First-principles data

| Formula | System | Functional | Remark | Result |
|---|---|---|---|---|
| zinc on the hafnium site near the interface of a-HfO₂ on a-InGaZn₄O₇ | 8-coordinated site (all O) in amorphous HfO₂, 1.9 Å away from interface 2 | HSE06 | one site in one model; a metastable level; includes a wider rearrangement of the stack; a charge may be bound only by the small cell; this method missed its lab check | transition level above valence band of amorphous InGaZn4O7 (-1/-2) 1.18 eV; transition level below conduction band of amorphous InGaZn4O7 (-1/-2) 1.29 eV; transition level above valence band of amorphous HfO2 (-1/-2) 1.14 eV; transition level below conduction band of amorphous HfO2 (-1/-2) 4.41 eV |
| C_i point defect near the interface of a-Al₂O₃ on a-InGaZn₄O₇ | 1.3 Å into the amorphous Al2O3 from interface 2, bonded to 2 O + 1 Zn at charge +2, bonded to 1 Al + 1 In + 2 O at charge 0 | HISS | one site in one model; one charge is only metastable; includes a wider rearrangement of the stack; not converged with the cell's size; its depth differs with its charge; the same calculation in HSE06 missed its lab check | transition level above valence band of amorphous InGaZn4O7 (+2/+1) 3.60 eV |